1. a-InGaZnO4 cooled at a rate of 270 × 10¹² K/s, In atom (bonded to 5 O and 1 H; to 6 O without the defect; 2.04 Å from the defect) at an O vacancy holding one H (charge +1; as H on metal; the missing O was bonded to 2 In and 2 Zn; nearest metals Zn at 1.7 Å, Zn at 2.0 Å, In at 2.1 Å, In at 3.0 Å and In at 3.5 Å): HSE06 on r2SCAN geometries (remark: such values missed their lab check, which had only other elements; a learned potential made the glass) ¹¹⁵In quadrupolar coupling constant C_Q 279 MHz